Cs3KLi2La2Cl12 [P-4m2] / PET-OMat-S (machine-learned potential) / volume: 31 Å³/atom